Computed values

When a two-dimensional (2D) nanosheet of Bi2SSeTe is calculated with r2SCAN+D3(BJ) (remark: doubtful: it includes the strain energy of another functional's geometry), the energy of mixing from Bi2Te2Se and Bi2S2Se as such sheets is 34.84 meV/atom.

We ran PET-OMat-S (machine-learned potential) on a sheet of Bi6Te5SSe3 (remark: doubtful: the cell and its end members may not have kept one structure) and found that its energy of mixing from Bi2Te2Se and Bi2S2Se as such sheets is 7.764 meV/atom.